Calculated properties

Calculations on La₂Mo₄O₁₅ (P2₁/c, No. 14) with r²SCAN yield a volume per atom of 14.8 Å³/atom.
Calculations on C₆H₆In₂I₂Se₄ (P1̄, No. 2) (P = 1 GPa) with r2SCAN+D3(BJ) yield a volume per atom of 18.0 Å³/atom.
Calculations on GeIn2S2Te2 (Pmm2) (at 0.5 GPa) with r2SCAN+D3(BJ) yield a volume per atom of 25.5 Å³/atom.
Calculations on Hg₅PbS₃Se₃ (P3m1, No. 156) with PBEsol yield a volume per atom of 28.5 Å³/atom.
Calculations on In₂TeSe (Fmmm, No. 69) with MACE-MPA-0 (machine-learned potential) yield a volume per atom of 32.0 Å³/atom.
Calculations on NiPtSi₂ (Pmc2₁, No. 26) with PBEsol yield a volume per atom of 13.3 Å³/atom.
With BEEF-vdW, we obtain for InGa₂ (I4/mmm, No. 139) (under biaxial strain of +2% in the (001) plane) (remark: doubtful: the k-mesh, or the interpolation on it, may be too coarse) a volume per atom of 23.2 Å³/atom.
With r²SCAN, we obtain for Ca₃Mo₂O₇ (I4/mmm, No. 139) a volume per atom of 12.6 Å³/atom.